crystal	space group	case	theory	remark	result
zinc metasilicate	Ibam	under uniaxial strain of +2% in the [001] direction	r2SCAN	-	energy relative to the unstrained cell 3.224 meV/atom; uniaxial stress, positive in tension 3.789 GPa
MgCd2Hg2Te5	I-4m2	+2% uniaxial strain along [001], other dimensions held	PET-MAD-S 1.6 (machine-learned potential)	-	energy relative to the unstrained cell 2.064 meV/atom; uniaxial stress, positive in tension 0.932 GPa
zinc blende beryllium sulphide	F-43m	(001) plane strained biaxially by -2%	vdW-DF3-opt2	-	energy relative to the unstrained cell 6.817 meV/atom; mean in-plane stress, positive in tension -3.713 GPa
Hg3Zn3Se4Te2	P3m1	+2% biaxial strain in the (0001) plane	r2SCAN	-	energy relative to the unstrained cell 5.850 meV/atom; mean in-plane stress, positive in tension 1.687 GPa
Co3Pd5	P4/mmm	(001) plane strained biaxially by +3%	LDA	-	energy relative to the unstrained cell 17.26 meV/atom; mean in-plane stress, positive in tension 6.405 GPa
WTiIr2O8	Cmm2	(100) plane strained biaxially by -0.5%	r2SCAN	-	energy relative to the unstrained cell 1.111 meV/atom; mean in-plane stress, positive in tension -2.912 GPa
PtZr3S6Se2	R-3m	under uniaxial strain of -1.6% in the [0001] direction	GFN1-xTB (tight binding)	-	energy relative to the unstrained cell 0.611 meV/atom; uniaxial stress, positive in tension -0.522 GPa
ZrTaNb	P3m1	ε_biax = -3.6% in the (0001) plane, all other strains zero	SevenNet-0 (machine-learned potential)	-	energy relative to the unstrained cell 52.01 meV/atom; mean in-plane stress, positive in tension -12.86 GPa
Ag3LaGa2O6	C2/m	-1% uniaxial strain along [100]	r2SCAN	-	energy relative to the unstrained cell 0.649 meV/atom; uniaxial stress, positive in tension -1.488 GPa
SrCu	R-3m	(0001) plane strained biaxially by -0.75%	PET-OMat-S (machine-learned potential)	-	energy relative to the unstrained cell 0.661 meV/atom; mean in-plane stress, positive in tension -0.462 GPa
K2AgCl	Cmcm	under +6.75% shear between [001] and [100]	MACE-MPA-0 (machine-learned potential)	-	energy relative to the unstrained cell 3.333 meV/atom; shear stress 0.458 GPa
VNi	P4/mmm	under uniaxial strain of -1% in the [001] direction	MACE-MPA-0 (machine-learned potential)	-	energy relative to the unstrained cell 0.974 meV/atom; uniaxial stress, positive in tension -2.583 GPa
C14 YOs2	-	(0001) plane strained biaxially by +1.2%	PBEsol	doubtful	energy relative to the unstrained cell 4.193 meV/atom
In4GaAlN6	P3	under +3% shear between [11-20] and [1-100]	PBEsol	-	energy relative to the unstrained cell 2.629 meV/atom; shear stress 2.043 GPa
Ta2Co	I4/mcm	(110) plane strained biaxially by -2%	PET-MAD-S 1.6 (machine-learned potential)	-	energy relative to the unstrained cell 10.59 meV/atom; mean in-plane stress, positive in tension -5.611 GPa
BiMoN3	Ama2	under uniaxial strain of +1% in the [100] direction	SevenNet-l3i5 (machine-learned potential)	-	energy relative to the unstrained cell 0.691 meV/atom; uniaxial stress, positive in tension 1.377 GPa